* NbOI2-structured NbOI2 in the monolayer limit, at +2% strain along the halogen-bridged axis with the other axis held, in a form with no polar shift, on the polar form's lattice: r2SCAN+rVV10 (remark: not checked against measurements) energy referenced to the polar configuration 19.52 meV per 8-atom cell